DFT results

Formula, System, Theory, Remark, Result
the reaction CH3O* → HCHO* + H* on Al-terminated RuAl(100), -, harmonic transition-state theory on r2SCAN+rVV10//rev-vdW-DF2, the same calculation in rev-vdW-DF2 missed its lab check on barriers; a structure isn't fully relaxed, "log10 kf(200 °C) in s⁻¹ -2.1; log10 kf(300 °C) in s⁻¹ 0.6; log10 kf(400 °C) in s⁻¹ 2.4; 300 °C reverse rate constant per site at unit coverages, log10(k/s⁻¹) 7.1"
reaction SnH(CF3)(g) + e⁻ → SnH(g) + CF3⁻(g), -, B2GP-PLYP-D3(BJ)//ωB97X-D3(BJ), not checked against measurements, "Eth (thermochemical, 0 K) 0.66 eV"
"Ge(100)-(2×1), with one H on each dimer atom", "etch step (*Ge)2(*GeH)GeH + HF(g) → (*Ge)2GeHF + *GeH2 (HF breaking the Ge-Ge dimer bond), 1.28 nm² cell", HSE06-D3(BJ)//r2SCAN+rVV10, not checked against measurements, adsorption energy of the pre-reaction complex (negative if exothermic) -0.15 eV; E(product) − E(separated reactants) -0.22 eV
cyclo[C(CH2CH3)CH2CH2CHCH] adsorbed on Rh(111), -, rev-vdW-DF2, -, nearest surface Rh distance from adsorbate C 2.10 Å; longest intra-adsorbate C-C bond length 1.54 Å